First-principles data

Calculations on Zr₃Mg₃Sc in P6₃/m, #176 with DFT (r2SCAN) yield a Mg quadrupolar coupling constant CQ (absolute value) of 2.96 MHz, a highest Mg NQR frequency of 0.885 MHz, a Vzz(Zr) of 4.67 ×10²¹ V/m², a ηQ(Zr) of 1, a Zr quadrupolar coupling constant CQ (absolute value) of 19.9 MHz and a highest Zr NQR frequency of 5.25 MHz. With r²SCAN+U, we obtain for BaEr2NiO5 in Immm a Ni quadrupolar coupling constant CQ (absolute value) of 53.2 MHz and a highest Ni NQR frequency of 26.6 MHz. With DFT (r2SCAN), we obtain for Zn₂HfGe in P4/mmm, #123 a Zn quadrupolar coupling constant CQ (absolute value) of 14.4 MHz, a highest Zn NQR frequency of 3.84 MHz, a Vzz(Ge) of 15.2 ×10²¹ V/m², a ηQ(Ge) of 0.00, a Ge quadrupolar coupling constant CQ (absolute value) of 71.9 MHz and a highest Ge NQR frequency of 12.0 MHz. With DFT (r2SCAN), we obtain for MgNiZn2 in I4/mmm a Ni quadrupolar coupling constant CQ (absolute value) of 1.29 MHz, a highest Ni NQR frequency of 0.643 MHz, a Vzz(Zn) of -3.05 ×10²¹ V/m², a ηQ(Zn) of 0.00, a Zn quadrupolar coupling constant CQ (absolute value) of 9.00 MHz and a highest Zn NQR frequency of 2.70 MHz. With DFT (r2SCAN), we obtain for Zn₂MgBa₂ in C2/c, #15 a Mg quadrupolar coupling constant CQ (absolute value) of 2.17 MHz, a highest Mg NQR frequency of 0.593 MHz, a Vzz(Zn) of 2.81 ×10²¹ V/m², a ηQ(Zn) of 0.45, a Zn quadrupolar coupling constant CQ (absolute value) of 8.29 MHz and a highest Zn NQR frequency of 2.40 MHz. Calculations on C₁₅H₁₃ClN₂S in P1̄, #2 with r²SCAN+rVV10 yield a Cl quadrupolar coupling constant CQ (absolute value) of 67.8 MHz and a highest Cl NQR frequency of 34.0 MHz. Calculations on C16H16N2OS in P-1 with r²SCAN+rVV10 yield a S quadrupolar coupling constant CQ (absolute value) of 34.3 MHz and a highest S NQR frequency of 18.8 MHz. With DFT (r2SCAN), we obtain for Zn₂AuGd in Cmcm, #63 a Zn quadrupolar coupling constant CQ (absolute value) of 6.37 MHz and a highest Zn NQR frequency of 1.77 MHz. With r²SCAN+rVV10, we obtain for LiSO₃F (lithium fluorosulfonate) in C2/m, #12 a S quadrupolar coupling constant CQ (absolute value) of 14.7 MHz, a highest S NQR frequency of 7.39 MHz, a Vzz(F) of 24.4 ×10²¹ V/m² and a ηQ(F) of 0.03. Calculations on SrCoC in P21/c with DFT (r2SCAN) yield a Co quadrupolar coupling constant CQ (absolute value) of 45.2 MHz, a highest Co NQR frequency of 8.80 MHz, a Vzz(C) of 3.16 ×10²¹ V/m² and a ηQ(C) of 0.65. Calculations on RuNdAsO in P4/nmm, #129 with DFT (r2SCAN) yield an As quadrupolar coupling constant CQ (absolute value) of 44.2 MHz, a highest As NQR frequency of 22.1 MHz, a Vzz(O) of 0.46 ×10²¹ V/m², a ηQ(O) of 0.00, an O quadrupolar coupling constant CQ (absolute value) of 0.287 MHz and a highest O NQR frequency of 0.086 MHz. Calculations on SnMgTh in I4/mmm, #139 with DFT (r2SCAN) yield a Mg quadrupolar coupling constant CQ (absolute value) of 2.65 MHz, a highest Mg NQR frequency of 0.791 MHz, a Vzz(Sn) of 5.40 ×10²¹ V/m² and a ηQ(Sn) of 0.00. With DFT (r2SCAN), we obtain for Zn₃Au₂Hf in P6/mmm, #191 a Zn quadrupolar coupling constant CQ (absolute value) of 9.24 MHz and a highest Zn NQR frequency of 2.65 MHz. With DFT (r2SCAN), we obtain for Zn₂Pd₃Sc₃ in P6₃/mcm, #193 a Pd quadrupolar coupling constant CQ (absolute value) of 111 MHz, a highest Pd NQR frequency of 33.2 MHz, a Vzz(Zn) of 0.35 ×10²¹ V/m², a ηQ(Zn) of 0.00, a Zn quadrupolar coupling constant CQ (absolute value) of 1.02 MHz and a highest Zn NQR frequency of 0.307 MHz. With DFT (r2SCAN), we obtain for GaIn₄Mg₄ in I4/mmm, #139 an In quadrupolar coupling constant CQ (absolute value) of 79.6 MHz, a highest In NQR frequency of 13.3 MHz, a Vzz(Ga) of -4.73 ×10²¹ V/m², a ηQ(Ga) of 0.00, a Ga quadrupolar coupling constant CQ (absolute value) of 19.6 MHz and a highest Ga NQR frequency of 9.78 MHz. With DFT (r2SCAN), we obtain for metamunirite (sodium metavanadate) a V quadrupolar coupling constant CQ (absolute value) of 4.65 MHz and a highest V NQR frequency of 0.970 MHz.